Simulation summary

- Zn5SnSeTe5 in Cm, monoclinic: PET-OMAD-S (machine-learned potential) V/N 27.9 Å³/atom